Calculated properties

Calculations on La₃FeAlS₇ in P6₃, hexagonal (temperature: 300 K) with r2SCAN meta-GGA yield a lattice thermal conductivity κL of 0.93 W/mK, a lattice contribution to thermal conductivity in the isotopically pure limit of 0.94 W/mK, a lattice thermal conductivity at a grain size of 100 nm of 0.76 W/mK, a phonon thermal diffusivity Dph of 0.56 mm²/s, a volumetric heat capacity at constant volume of 1.66 MJ/(m³ K) and a Cv-weighted anharmonic phonon linewidth as % of frequency of 5.1.
With r2SCAN+U, we obtain for FeB₂O₄ in P1̄, triclinic (temperature: 600 K) a lattice contribution to the thermal conductivity parallel to a of 10 W/mK, a b-axis lattice thermal conductivity of 5.5 W/mK and a c-axis phonon thermal conductivity kph of 5.4 W/mK.
With r2SCAN meta-GGA, we obtain for Ta₄N₅ in I4/m, tetragonal (temperature: 600 K) (remark: metallic, and in good metals electrons carry most of the heat; by r2SCAN, their part is 9.4 W/(m K) at 300 K; the lattice part leaves out scattering by electrons, so may be too high) a lattice contribution to the thermal conductivity parallel to a of 6.4 W/mK, a b-axis lattice thermal conductivity of 6.4 W/mK and a c-axis phonon thermal conductivity kph of 9.5 W/mK.
With r2SCAN+rVV10, we obtain for GaSiSe in R-3m (at 300 K) a lattice contribution to the thermal conductivity parallel to a of 36 W/mK, a b-axis lattice thermal conductivity of 36 W/mK and a c-axis phonon thermal conductivity kph of 2.4 W/mK.
Calculations on CaCu(SeO₃)₂ in C2/c, monoclinic (temperature: 300 K) with r2SCAN meta-GGA yield a lattice contribution to the thermal conductivity parallel to a of 2.5 W/mK, a b-axis lattice thermal conductivity of 4.4 W/mK and a c-axis phonon thermal conductivity kph of 3.2 W/mK.
Calculations on Ba₂Sn₃S₈ in C2/m, monoclinic (temperature: 300 K) with r2SCAN+rVV10 yield a lattice thermal conductivity κL of 2.3 W/mK, a lattice contribution to thermal conductivity in the isotopically pure limit of 2.3 W/mK, a lattice thermal conductivity at a grain size of 100 nm of 1.5 W/mK, a phonon thermal diffusivity Dph of 1.6 mm²/s, a volumetric heat capacity at constant volume of 1.40 MJ/(m³ K) and a Cv-weighted anharmonic phonon linewidth as % of frequency of 3.0.
With r2SCAN+rVV10, we obtain for Ga₂Se₂S in I4₁md, tetragonal (temperature: 300 K) a lattice contribution to the thermal conductivity parallel to a of 2.9 W/mK, a b-axis lattice thermal conductivity of 2.9 W/mK and a c-axis phonon thermal conductivity kph of 2.3 W/mK.
Calculations on Ba₂VN₃ in Cmce, orthorhombic (temperature: 300 K) with r2SCAN meta-GGA yield a lattice thermal conductivity κL of 2.1 W/mK, a lattice contribution to thermal conductivity in the isotopically pure limit of 2.1 W/mK, a lattice thermal conductivity at a grain size of 100 nm of 1.7 W/mK, a phonon thermal diffusivity Dph of 1.1 mm²/s, a volumetric heat capacity at constant volume of 1.80 MJ/(m³ K) and a Cv-weighted anharmonic phonon linewidth as % of frequency of 3.0.
Calculations on PdSeO3 in C2/m (at 300 K) with r2SCAN+rVV10 yield a lattice thermal conductivity κL of 4.3 W/mK, a lattice contribution to thermal conductivity in the isotopically pure limit of 4.4 W/mK, a lattice thermal conductivity at a grain size of 100 nm of 3.3 W/mK, a phonon thermal diffusivity Dph of 2.0 mm²/s, a volumetric heat capacity at constant volume of 2.16 MJ/(m³ K) and a Cv-weighted anharmonic phonon linewidth as % of frequency of 2.0.
With r2SCAN meta-GGA, we obtain for La₂GaN₃ in C2/c, monoclinic (temperature: 600 K) a lattice thermal conductivity κL of 1.6 W/mK, a lattice contribution to thermal conductivity in the isotopically pure limit of 1.6 W/mK, a lattice thermal conductivity at a grain size of 100 nm of 1.4 W/mK, a phonon thermal diffusivity Dph of 0.65 mm²/s, a volumetric heat capacity at constant volume of 2.52 MJ/(m³ K) and a Cv-weighted anharmonic phonon linewidth as % of frequency of 6.4.
Calculations on RbLaS₂ in R3̄m, rhombohedral (temperature: 300 K) with r2SCAN+rVV10 yield a lattice contribution to the thermal conductivity parallel to a of 4.0 W/mK, a b-axis lattice thermal conductivity of 4.0 W/mK and a c-axis phonon thermal conductivity kph of 2.4 W/mK.
With r2SCAN+U, we obtain for MgMn(CO₃)₂ in R3̄, rhombohedral (temperature: 600 K) a lattice thermal conductivity κL of 4.2 W/mK, a lattice contribution to thermal conductivity in the isotopically pure limit of 4.2 W/mK, a lattice thermal conductivity at a grain size of 100 nm of 3.7 W/mK, a phonon thermal diffusivity Dph of 1.2 mm²/s, a volumetric heat capacity at constant volume of 3.48 MJ/(m³ K) and a Cv-weighted anharmonic phonon linewidth as % of frequency of 3.2.